DFT results

At the r2SCAN level, orthorhombic TiNb₃Al₆Pt₆ (Pmm2) shows a K0 of 181 GPa. At the rVV10 level, orthorhombic AgC₄N₃ (Ima2) (remark: doubtful) shows an electron band mass of 3.25 mₑ. According to r2SCAN, the monoclinic Pb₄SSe₂Te (001) surface (C2/m) (film 7.1 angstroms in thickness) (remark: doubtful: the cell's symmetry or starting geometry may have kept it from a lower structure) has an IP of 5.31 eV. According to HISS, a neutral Al antisite on the As site (site 6 of 7) in monoclinic Ga₃Al₅As₇Sb (Cm) (calculated in a cell of 32 atoms) has a calculated ε(lowest unoccupied) − ε(highest occupied) of 0.000 eV and a maximum site-projected spin moment of 0.351 μ_B. At the r2SCAN level, a neutral Rh vacancy in YRhAu2 (P4/mmm) (32-atom cell, from the pure elements) shows an E_form of 1.39 eV. According to BLYP+D3(BJ), the trigonal InGa₂AlP₄ (112̄0) surface (P3m1) (film 7.8 angstroms in thickness) has an electron affinity of 3.31 eV. At the HSE06 level, monoclinic Ca₃Ni₂Sn₄ (C2/m) shows a near-Fermi-level density of states (DOS, window half-width ≈ 0.4 eV) of 0.381 states/eV per atom. According to HSE06, tetragonal CrRu₅Si₄ (P4/mmm) (remark: not the ground state) has a calculated electronic band gap of 0.00 eV. At the r2SCAN+rVV10 level, the orthorhombic RuNi₅ (010) surface (Pmmn) (film 11.2 angstroms in thickness) (remark: doubtful: it includes the strain energy of another functional's geometry) shows a surface energy per unit area of 2.75 J m⁻². At the r2SCAN level, substitutional Li (14-fold site) in omega-phase Ti (x_Li = 11.1%) shows an a of 4.542 Å, a unit-cell parameter c of 2.811 Å, an average distance from the dopant site to its 14 nearest neighbors of 2.991 Å and a lattice volume change on a per-atom basis of -1.634 %. At the PET-OMAD-S (machine-learned potential) level, Ru4Pd4SbAs3 (P-43m) shows an arithmetic mean of the Voigt and Reuss shear moduli of 58.87 GPa, a Hill-averaged Young's modulus of 159.4 GPa, a highest Γ-point phonon frequency of the simulation cell of 266.6 cm-1, a mixing energy relative to RuPdSb and RuPdAs in the F4̄3m structure of 7.375 meV atom⁻¹, a VRH Poisson's ratio of 0.354 and a polycrystalline longitudinal sound velocity of 5.102 km/s. At the PBEsol level, Ba2CaIn2Sb4 (C2/m) (remark: without LO-TO splitting) shows an ω_max(Γ) of 168 cm-1.